Computed values

formula, system, method, remark, activation barrier relative to the adsorbed reactant [eV]
reaction Ru(hfac)2(CO)* → Ru(hfac)(CO)* + hfac* on Ru(0001), hfac: hexafluoroacetylacetonate, optB88-vdW//rev-vdW-DF2, the same calculation in rev-vdW-DF2 missed its lab check; the saddle has no imaginary mode on a rigid slab, 1.00